| crystal | symmetry | case | theory | result |
|---|---|---|---|---|
| WIn₆O₁₂(0001) surface | #148 | 3 O termination above 3 O and 3 In | r2SCAN | height of occupied surface states above the valence-band maximum (VBM) 0.19 eV; offset of the empty surface band minimum below the bulk CBM 0.16 eV; average surface stress (f_xx + f_yy)/2 (positive in tension) 3.0 N/m |
| UPb₂TeO₈(010) surface | #14 | O termination above Pb | r2SCAN | O surface-atom displacement along the outward normal, referenced to the slab center -0.08 Å |